Benchmark for sigma-W2Re3

### Density
| source | value | notes |
|---|---|---|
| r2SCAN | 20.03 g/cm³ | calculated |
| measured | 20 g/cm³ | approximate |